Task: estimate the GW (G0W0@r2SCAN) result for Br substituting for O (site 1 of 4) in Ba2TiO4 in P21/c (1 in 16).
Answer: calculated largest gap near EF 3.186 eV and calculated energy gap between occupied and unoccupied states 2.057 eV